InGaZnO$_{4}$ (amorphous), O atom (bonded to 3 In and 1 Zn; 3.55 Å from the defect) at interstitial H (charge -1; as a hydroxyl; nearest metals Zn at 2.4 Å, In at 2.6 Å, In at 2.6 Å, Zn at 2.8 Å and In at 3.2 Å)
functional: r2SCAN
remark: not checked against measurements; a learned potential made the glass; it may ionize in a larger cell; metals trap two of the electrons, and in HSE06 such forms are almost never as stable as charge +1; includes a lasting rearrangement of the glass; without the cell's charged background, about 0.2 eV higher per unit of positive charge; with the core hole its sign may differ
initial-state contribution to the O 1s binding energy shift from the average over O atoms in the defect-free film: 0.13 eV
initial-state contribution to the O 1s binding energy shift, referenced to the same atom with no defect present: 0.02 eV